We ran r2SCAN+U on Fe5Si3O12 (R-3c) and found that its modulus of rigidity (G) is 67 GPa and its Young's modulus is 177 GPa.
When RbBiAl2O6 (C2/m) is calculated with r2SCAN+rVV10, the modulus of rigidity (G) is 31 GPa and the Young's modulus is 81 GPa.
When FeBeB (Pnma) (no spin) is calculated with r2SCAN, the modulus of rigidity (G) is 171 GPa and the Young's modulus is 423 GPa.
When Sr2LaSiCl3 (P4/mmm) is calculated with r2SCAN, the modulus of rigidity (G) is 25 GPa and the Young's modulus is 61 GPa.
When Ba2Pd4Ag3In3 (Cmmm) is calculated with r2SCAN, the modulus of rigidity (G) is 24 GPa and the Young's modulus is 64 GPa.
When NaV2O4 (P2/c) is calculated with r2SCAN+rVV10, the modulus of rigidity (G) is 31 GPa and the Young's modulus is 83 GPa.
When Ti2VMoC4 (I4/mmm) is calculated with r2SCAN, the modulus of rigidity (G) is 215 GPa and the Young's modulus is 521 GPa.
We ran r2SCAN+rVV10 on TlY2O3Cl3 (P-3m1) and found that its modulus of rigidity (G) is 19 GPa and its Young's modulus is 50 GPa.
When Lu3PS3 (Pm-3m) is calculated with r2SCAN, the modulus of rigidity (G) is 62 GPa and the Young's modulus is 151 GPa.
We ran r2SCAN on Lu2Y2AgAu3 (I-4m2) and found that its modulus of rigidity (G) is 31 GPa and its Young's modulus is 84 GPa.
When V5S4 (I4/m) is calculated with r2SCAN, the modulus of rigidity (G) is 87 GPa and the Young's modulus is 215 GPa.
We ran r2SCAN on Nb4Hg (R-3m) and found that its modulus of rigidity (G) is 33 GPa and its Young's modulus is 93 GPa.
We ran r2SCAN+rVV10 on Rb2Tl8S5 (I422) and found that its modulus of rigidity (G) is 11.7 GPa and its Young's modulus is 29.8 GPa.
We ran r2SCAN on Cr3Ge (Pm-3n) and found that its modulus of rigidity (G) is 105 GPa and its Young's modulus is 214 GPa.
When RbCaAs (P4/nmm) is calculated with r2SCAN+rVV10, the modulus of rigidity (G) is 12 GPa and the Young's modulus is 31 GPa.
We ran r2SCAN on CsCuHfSe2S (Cmcm) and found that its modulus of rigidity (G) is 26 GPa and its Young's modulus is 64 GPa.
We ran r2SCAN on Tc2Al3 (P-3m1) and found that its modulus of rigidity (G) is 45 GPa and its Young's modulus is 124 GPa.
When Pa3Co2 (R-3) is calculated with r2SCAN, the modulus of rigidity (G) is 24 GPa and the Young's modulus is 67 GPa.
When NiAuSn2 (P-3m1) is calculated with r2SCAN, the modulus of rigidity (G) is 40.3 GPa and the Young's modulus is 108 GPa.
We ran r2SCAN on Pd6Tl2B (Fm-3m) and found that its modulus of rigidity (G) is 25 GPa and its Young's modulus is 72 GPa.
When TlAuS (Pnma) is calculated with r2SCAN+rVV10, the modulus of rigidity (G) is 5 GPa and the Young's modulus is 14 GPa.
We ran r2SCAN on IrSb (P63/mmc) and found that its modulus of rigidity (G) is 67 GPa and its Young's modulus is 179 GPa.
When Yb2Sn (P6_3/mmc) is calculated with r2SCAN, the modulus of rigidity (G) is 29.5 GPa and the Young's modulus is 73 GPa.
When Sr2MgH6 (P-3m1) (no spin) is calculated with r2SCAN, the modulus of rigidity (G) is 39 GPa and the Young's modulus is 92 GPa.
When K2TaWO6 (Fm-3m) is calculated with PBE, the modulus of rigidity (G) is 122.5 GPa and the Young's modulus is 304 GPa.
We ran r2SCAN on HfGeS (P4/nmm) and found that its modulus of rigidity (G) is 90 GPa and its Young's modulus is 220 GPa.
When VW4C4N (Pmm2) is calculated with r2SCAN, the modulus of rigidity (G) is 285 GPa and the Young's modulus is 686 GPa.
When ScPtZn (Cmcm) is calculated with r2SCAN, the modulus of rigidity (G) is 53 GPa and the Young's modulus is 141 GPa.
When TaMoBe4 (P-3m1) is calculated with r2SCAN, the modulus of rigidity (G) is 148 GPa and the Young's modulus is 351 GPa.
We ran PBE on GdMgAu2 (Fm-3m) and found that its modulus of rigidity (G) is 10.9 GPa and its Young's modulus is 31 GPa.
We ran PBE on sodium thioantimonate(III) (R3c) and found that its modulus of rigidity (G) is 9 GPa and its Young's modulus is 23 GPa.
When LaRe4Si2 (Cmmm) is calculated with r2SCAN, the modulus of rigidity (G) is 123 GPa and the Young's modulus is 299 GPa.